DFT results

Compound, Space group, Theory, Theoretical electronic band gap Eg with SOC included [eV], Calculated density [g/cm^3], Formation energy with respect to competing phases [meV atom⁻¹]
Cd8Ga8AsP7S8, P1, r2SCANh, 2.11, 4.61, 38